Simulation summary

crystal; symmetry; functional; remark; highest phonon wavenumber at q = 0 (without LO–TO splitting) [cm-1]
PbSnO2Se; No. 107; SevenNet-0 (machine-learned potential); without LO-TO splitting; 481
Al6P5As; P3m1; PET-OMAD-S (machine-learned potential); without LO-TO splitting; 465